Q: What does r2SCAN give for the V5Ru6Si(010) surface in No. 65 (19.0 Å thick)?
A: The E_vac − EF is 4.82 eV.

Task: estimate the r2SCAN result for LaRhP in I41md.
Answer: volume 20.6 Å³ per atom

Q: What does r2SCAN give for neutral S on the Hf site (S(Hf)) in a sheet of Hf2TiS6 (supercell size: 36 atoms) (remark: doubtful)?
A: The electron affinity (EA) is 5.29 eV.

Q: What does r²SCAN+SOC give for a neutral In-on-Sb antisite (site 1 of 3) in In4AsSb3 in P3m1 (32-atom cell)?
A: The mean density of states in a window of roughly ±0.4 eV centred on EF is 0.150 states/eV per atom.

Q: What does r2SCAN give for the FePtNi(100) surface in No. 5 (8.5 Å thick)?
A: The avg. NN distance rNN is 2.532 angstrom, the slab thickness between the outermost nuclei is 6.461 angstrom and the shortest interatomic distance d_min is 2.494 angstrom.

Q: What does optB88-vdW give for the TiAl3N4(100) surface in No. 139 (10.3 Å thick) (remark: doubtful: it includes the strain energy of another functional's geometry)?
A: The surface energy per unit area is 1.52 J m-2.

Task: estimate the r²SCAN+D4 result for the beta-BiF3(100) surface (9.8 Å thick).
Answer: electron affinity (EA) 2.69 eV

Q: What does PBEsol give for a neutral vacant La site (Va(La)) in La2ZrPd9 in No. 123 (supercell size: 24 atoms)?
A: The mean density of states in a window of roughly ±0.4 eV centred on EF is 0.565 states/eV per atom.

Task: estimate the r2SCAN result for a Si-for-Ge substitution (Si(Ge)) in Ba4GeTeI2 in No. 10 (1 of 4 replaced).
Answer: ΔE_sub 0.58 eV

Q: What does PET-OMat-S (machine-learned potential) give for Li2BaCaBi2 in No. 12?
A: The volume is 29.9 Å³ per atom.

Q: What does r2SCAN give for Zr2NiSi2 in No. 12?
A: The shortest interatomic distance d_min is 2.272 angstrom.

Task: estimate the AM05 result for Nb2TiVS6O2 in No. 12.
Answer: mean density of states in a window of roughly ±0.4 eV centred on EF 0.442 states/eV per atom, spin polarisation of the electronic states near the Fermi level 46.08 % and highest spin magnetic moment among all atomic sites 1.726 μ_B

Q: What does r2SCAN give for a Sc-for-Ni substitution (Sc(Ni)) in NiAl2O4 in No. 141 (1 of 4 replaced)?
A: The ΔE_sub is -5.98 eV.

Task: estimate the HSE06 result for a (10-10) surface slab of Sc3RhNi2Sn3 (thickness t ≈ 13 Å (ordered-cell indices), Y substitution at the outermost Sc sites).
Answer: mean density of states in a window of roughly ±0.2 eV centred on EF 0.448 states/eV per atom

Q: What does r²SCAN+D3(BJ) give for neutral Sb on the S site (Sb(S)) (next to 1 H) in HSbS2 in No. 2 (supercell size: 32 atoms) (remark: doubtful)?
A: The total magnetization of the cell is 0.333 μ_B and the highest spin magnetic moment among all atomic sites is 0.063 μ_B.

Task: estimate the r²SCAN+SOC result for Ga2AlN2As in No. 156.
Answer: formation energy -0.49 eV per atom

Task: estimate the SCAN+rVV10 result for a Br-for-N substitution (Br(N)) in rock salt GaN in No. 225 (1 of 27 replaced) (remark: doubtful: it includes the strain energy of another functional's geometry).
Answer: ΔE_sub 5.35 eV

Task: estimate the PBE0@PBE result for a sheet of Ga2SeS in R3m (3 layers) (remark: doubtful).
Answer: electron affinity (EA) 3.02 eV

Q: What does mTASK give for neutral Sc on the Cu site (Sc(Cu)) in Sc4ZrCu in No. 123 (supercell size: 24 atoms)?
A: The mean density of states in a window of roughly ±0.4 eV centred on EF is 1.134 states/eV per atom.

Task: estimate the HSE06 result for a (110) surface slab of CaYS2 (around 11 Å thick, {100} surface in the parent cubic setting).
Answer: computed band-gap energy 0.00 eV

Q: What does HSE06 give for Ga substituting for Cd in stannite Cu2CdSiTe4 in I-42m (1 in 4) (remark: doubtful)?
A: The total magnetization of the cell is 0.500 μ_B and the highest spin magnetic moment among all atomic sites is 0.078 μ_B.

Q: What does MACE-MPA-0 (machine-learned potential) give for a Br-for-Se substitution (Br(Se)) (next to 2 Cd and 2 Zn) in ordered Cd0.25Zn0.75Se in No. 38 (1 of 16 replaced)?
A: The ΔE_sub is 0.20 eV.

Q: What does r2SCAN give for the ordered Zr0.6Ti0.4N(010) surface in No. 71 (8.9 Å thick)?
A: The mean density of states in a window of roughly ±0.2 eV centred on EF is 0.478 states/eV per atom.

Task: estimate the LDA result for In3GaP2Sb2 in No. 160 (remark: doubtful: it includes the strain energy of another functional's geometry).
Answer: formation energy -0.14 eV per atom

Task: estimate the PBEsol result for the (100) surface of Ca4GeS5 in I4 (13.3 Å film).
Answer: electron affinity (EA) 2.40 eV

Task: estimate the r2SCAN result for a neutral vacant Mo site (Va(Mo)) (site 6 of 7) in ordered W0.25Mo1.75N in No. 25 (24-site supercell, all Δμ = 0 relative to the elemental phases).
Answer: energy of formation 1.57 eV

Task: estimate the HSE06 result for the Hf2GeN(11-20) surface in No. 194 (8.0 Å thick).
Answer: E_vac − EF 3.45 eV

Task: estimate the r2SCAN result for a neutral vacant Hg site (Va(Hg)) (site 1 of 4) in Hg7STe6 in No. 119 (28-site supercell, all Δμ = 0 relative to the elemental phases).
Answer: energy of formation 1.74 eV

Q: What does rev-vdW-DF2 give for the La2Pd6Sn(10-10) surface in No. 164 (9.9 Å thick)?
A: The E_vac − EF is 3.48 eV.

Q: What does r2SCAN give for the CsCl-type LiTl(110) surface (12.1 Å thick)?
A: The avg. NN distance rNN is 2.948 angstrom, the slab thickness between the outermost nuclei is 9.831 angstrom and the shortest interatomic distance d_min is 2.906 angstrom.

Task: estimate the HSE06 result for NbRuNiAl in No. 216.
Answer: mean density of states in a window of roughly ±0.4 eV centred on EF 0.695 states/eV per atom

Q: What does PBEsol give for MnFe6Ga in No. 187 (remark: doubtful)?
A: The mean density of states in a window of roughly ±0.4 eV centred on EF is 1.026 states/eV per atom, the spin polarisation of the electronic states near the Fermi level is 1.63 % and the highest spin magnetic moment among all atomic sites is 2.502 μ_B.